Computed values

Compound; Symmetry; System; Theory; Remark; Result
NiWO4; P2/c; H substituting for O (next to 1 Ni and 2 W), 12.5% H; DFT-r2SCAN; not the ground state; "lattice constant a 4.570 Å; lattice constant b 5.688 Å; lattice constant c 4.877 Å; mean distance from the doped site to its 3 nearest neighbours 2.059 Å; change in volume per atom -0.339 %"
ordered SrSi0.25Ge0.75; Pmm2; Al-for-Ge substitution (site 1 of 3), 1-in-12 replacement; DFT-r2SCAN; -; "lattice constant a 4.166 Å; lattice constant b 4.841 Å; lattice constant c 11.40 Å; mean distance from the doped site to its 2 nearest neighbours 2.606 Å; change in volume per atom 0.828 %"
KNa2YCl6; R3; Se-for-Cl substitution (site 1 of 2), 1-in-18 replacement; DFT-HSE06; -; "lattice constant a 7.195 Å; lattice constant c 19.62 Å; mean distance from the doped site to its 4 nearest neighbours 3.068 Å; change in volume per atom 1.485 %"
Ag2Al2STe3; C2; As-for-S substitution, 1-in-4 replacement; DFT-r2SCAN; -; "lattice constant a 13.11 Å; lattice constant b 6.326 Å; lattice constant c 6.144 Å; mean distance from the doped site to its 4 nearest neighbours 2.483 Å; change in volume per atom 0.662 %"
Sn3Si2; Cm; -; DFT-r2SCAN; -; "lattice constant a 7.443 Å; lattice constant b 21.71 Å; lattice constant c 4.307 Å"
HfTi5C3; C2/m; -; DFT-r2SCAN; -; "lattice constant a 9.700 Å; lattice constant b 7.076 Å; lattice constant c 7.971 Å"
NpSeO5; -; atomically thin sheet; DFT-PBEsol; -; "lattice constant a 4.236 Å; lattice constant b 9.550 Å; height between the outermost atoms 3.236 Å"
SrAgAl6; P4/mmm; Cu substituting for Ag, 1 in 4; DFT-r2SCAN; -; "lattice constant a 4.400 Å; lattice constant c 8.433 Å; mean distance from the doped site to its 8 nearest neighbours 2.532 Å; change in volume per atom -1.387 %"
TiPd2Au4; C2/m; -; DFT-r2SCAN; -; "lattice constant a 9.172 Å; lattice constant b 3.919 Å; lattice constant c 6.423 Å; density 15.21 g/cm³; mean distance to the nearest neighbour 2.778 Å; β of the conventional cell 97.58 °"
GaS; R-3m; Be substituting for S, 1 in 14; HSE06+D3; -; "lattice constant a 3.570 Å; lattice constant c 23.92 Å; mean distance from the doped site to its 3 nearest neighbours 2.175 Å; change in volume per atom 0.350 %"
Ti5Ge3N; P63/mcm; -; DFT-r2SCAN; -; "lattice constant a 7.497 Å; lattice constant c 5.238 Å"
MnRh5Cu2; I4/mmm; -; DFT-PBEsol; -; "lattice constant a 3.766 Å; lattice constant c 14.44 Å; density 11.30 g/cm³; mean distance to the nearest neighbour 2.607 Å; shortest distance between two atoms 2.606 Å"